DFT results

calcium fluoride (Fm3̄m, cubic), pair made of a La substitutional on Ca and a Na substitutional on Ca (LaCa–NaCa), charge 0, atom: Na with 8 F at 2.35 to 2.51 Å, part of the defect | HSE06 ΔSCF on r²SCAN geometries (remark: such values missed their lab check, which had only other elements) | Na 1s core-level binding energy shift relative to substitutional Na on the Ca site in charge state -1: 0.55 eV
diamond cubic Si (Fd-3m), Pt on Si's site next to interstitial Na, charge +1, atom: Na with 9 Si at 2.50 to 2.79 Å and 1 Pt at 2.68 Å, part of the defect | r²SCAN ΔSCF (remark: such values missed their lab check, which had only other elements; the ground state's spin is unsure; one k-point can split like atoms by about 0.3 eV) | Na 1s XPS chemical shift vs. interstitial Na (q = +1): -0.36 eV | Na 1s initial-state CLS vs. Na_i (q = +1): -0.30 eV | final-state component of the Na 1s CLS (vs. Na_i with q = +1): -0.06 eV